Calculated properties

We ran GGA-PBEsol on the (100) surface of CdSn4Se5 (space group I4/m) (14.0 Å film) (remark: doubtful: the gap is so narrow that the bands may be crossed or inverted) and found that its calculated bandgap is 0.13 eV.
When a sheet of As4S3Te3 (space group Cm) (2 layers) is calculated with r2SCAN+D3(BJ) (remark: doubtful: the gap is so narrow that the bands may be inverted), the m_e* is 0.18 m₀.
We ran r2SCAN+SOC on L12 TiIr3 (space group Pm-3m) (remark: doubtful: it includes the strain energy of another functional's geometry) and found that its heat of formation is -0.78 eV/atom.
We ran r2SCAN+D4 on monoclinic InGaAlTe3 (space group No. 8) (remark: doubtful: it includes the strain energy of another functional's geometry) and found that its ΔH_mix relative to Ga2AlTe3 (C2/m) and In2AlTe3 (C2/m) is 8.893 meV atom⁻¹.
When Zn substituting for Al (next to 7 Al, 6 Fe and 1 La) in LaFe5Al7 (space group C2) (1 in 14) is calculated with r²SCAN (remark: doubtful: it includes the strain energy of another functional's geometry), the substitution energy E_sub is 0.68 eV.
We ran GGA-PBEsol on a substitutional Au impurity at the Hg site in tetragonal Mg2CdHgSe4 (space group No. 121) (1 in 4) and found that its substitution energy E_sub is 1.42 eV.
We ran GGA-PBEsol on a monoclinic Hf3Se4(001) slab (space group No. 12) (11.8 Å film) and found that its vacuum work function is 4.74 eV.
We ran TASK on a neutral In interstitial in tetragonal Ti3Au2In (space group No. 123) (24-atom cell) (remark: doubtful) and found that its net spin magnetization integrated over the cell is 16.29 Bohr magnetons.
We ran PBEsol+SOC on EuRu2Si2 (space group I4/mmm) and found that its magnetic moment per atom is 1.35 μB per atom.
We ran HSE06 on triclinic CsLiTeBr5Cl (space group No. 1) and found that its calculated bandgap is 3.41 eV.
We ran r2SCAN+rVV10 on a substitutional Cl impurity at the I site in orthorhombic aurous iodide (space group No. 70) (1 in 16) and found that its a-axis lattice constant is 9.032 angstrom, its cell parameter along the b axis is 9.562 angstrom, its lattice parameter c is 12.40 angstrom, its mean dopant-site bond length (CN = 2) is 2.324 angstrom and its volume change per atom is -2.018 %.
When a substitutional Al impurity at the Si site (site 4 of 5) in orthorhombic ordered Ge0.125Si0.875 (space group No. 51) (1 in 28) is calculated with TM (remark: doubtful: it includes the strain energy of another functional's geometry), the substitution energy E_sub is 1.02 eV.
When a neutral Zr vacancy defect (14-fold site) in trigonal Zr6FeBi2 (space group No. 157) (27-atom cell) is calculated with BEEF-vdW, the average DOS within approximately ±0.4 eV of the Fermi level is 0.963 states/eV per atom.
When monoclinic Hg4Tl8TeSeO2 (space group No. 12) is calculated with r²SCAN (remark: doubtful: it relaxed to a cell whose proportions differ from the given one's by over 8%), the atomic volume is 30.9 Å³ per atom.
We ran PET-OMAD-S (machine-learned potential) on an anti-B-sesquioxide-type trimagnesium dinitride(100) slab (15.3 Å film) (remark: doubtful: this method may have relaxed the cell to another structure than the given one) and found that its surface energy γ is 1.41 J/m^2.
We ran HSE06 on triclinic MgGaAlSe2STe (space group No. 1) and found that its bulk modulus B is 37 GPa.